Within r²SCAN, orthorhombic ScIrSb [Pnma] is found to have a net magnetic moment of 0.00 μB/atom.